We ran DFT (r2SCAN) on a neutral Li interstitial defect (Li_i) in KB2SbO6 in R-3 (simulation box of 40 atoms) and found that its maximum change in position of a host atom is 0.299 Å.

When the (11-20) surface of MgSc2O in R3m (8.0 Å film) is calculated with v2-sregTM, the density of electronic states g(E) within roughly 0.2 eV on either side of the Fermi level is 0.928 states/eV per atom.